Calculations on PdSb2 [Pnnm, No. 58] (uniaxial [010] strain of -2.4%) with r²SCAN yield a lowest optical-branch frequency at the BZ center (negative for an imaginary mode) of 74.45 cm^-1.
Calculations on Hf4TiS6Se4 [P3m1] (+1% uniaxial strain along [1-100], other dimensions held) with GLLB-SC yield a theoretical Eg^dir of 0.891 eV.
With HSE06, we obtain for RbCdCl3 [P6_3/mmc, No. 194] ((10-10)-plane biaxial strain: +1.5%) a theoretical Eg^dir of 4.851 eV, a strain energy Es of 1.278 meV/atom and a direction-averaged in-plane stress σip (positive for tension) of 0.434 GPa.
With HSE12s, we obtain for RuB [P6_3/mmc, No. 194] an electronic density of states near the Fermi level (within about 0.2 eV) of 0.498 states/eV per atom and an average electron speed at the Fermi level of 5.628 10⁵ m/s.
With evGW0@r2SCAN, we obtain for Sb2O3 [P2_1/c, No. 14] ((010)-plane biaxial strain: -3.6%) a theoretical bandgap energy of 3.4 eV. In the lab, unstrained Sb2O3 (senarmontite, Fd-3m) shows a band gap of 4.2 eV.
With OFR2, we obtain for Ag4BC [P4/mmm, No. 123] an electronic density of states near the Fermi level (within about 0.2 eV) of 0.479 states/eV per atom.
With r²SCAN, we obtain for ordered ZnS0.5Se0.5 [Pmn2_1, No. 31] a theoretical Eg^dir of 2.129 eV.
With optPBE-vdW, we obtain for GaCl [C2/m, No. 12] a lowest optical-branch frequency at the BZ center (negative for an imaginary mode) of 50.70 cm^-1.